DFT results

Hf3TiO8 (Immm), (010) surface, 10.1 Å film by PBEsol => average nearest-neighbor distance ⟨dNN⟩ 1.955 Å, film thickness (nucleus to nucleus) 9.370 Å, minimum distance between any two atoms 1.847 Å
AlInO3 (R3m, no. 160), (11-20) facet, 8.2 Å thick layer by HSEsol => electron affinity 4.6 eV
PtPdSi2 (Pmc21), (010) surface, 6.0 Å film by RPBE (remark: doubtful: it includes the strain energy of another functional's geometry) => specific surface energy 1.7 J/m²
HfSe2, two-dimensional structure, with -0.8% equibiaxial strain applied in the sheet plane by LDA => ionization potential 5.7 eV
Be8Cu2MgCd (P-4m2), Au substituting for Cu, 1 in 8 by PBE => near-Fermi-level density of states (DOS, window half-width ≈ 0.4 eV) 0.175 states/eV per atom
Ga2In2PSb3 (R3m, no. 160) by SevenNet-l3i5 (machine-learned potential) => formation energy per atom -0.1 eV/atom
Bi3S2Sb3SeTe6, two-dimensional structure by PBE (remark: doubtful) => ionization potential 4.9 eV
Bi2SeTe2 (R-3m, no. 166), two-dimensional structure, 1L by PBE+D3 => ionization potential 5.4 eV
CoCuSn2 (P-3m1, no. 164) by PBE => near-Fermi-level density of states (DOS, window half-width ≈ 0.2 eV) 0.635 states/eV per atom, avg. Fermi velocity vF 5.493 10⁵ m/s
As3Ga2In2Sb (P3m1, no. 156), neutral vacant indium site (next to 1 As and 3 Sb), supercell of 32 atoms by LAK (remark: doubtful: the moment doesn't fit the electron count, so bands are partly filled on this k-mesh) => M_tot per cell 0.667 μB, largest local spin magnetic moment μ_spin 0.074 μB
O2Ti (Pnma, no. 62), (010) facet, 5.6 Å thick layer by PBEsol => electron affinity 4.4 eV [observed: O2Ti (rutile, P42/mnm): electron affinity 4 eV (single crystal, derived from Au barrier height, assuming effective mass 9 m0, Au Schottky barrier)]
GaAl4As3Sb2 (Cm), Si substituting for Al (next to 3 As and 1 Sb), 1 in 12 by r²SCAN => cell parameter a 7.184 Å, lattice parameter b 20.65 Å, c lattice constant 4.205 Å, mean dopant-site bond length (CN = 4) 2.499 Å, change in cell volume per atom 0.016 %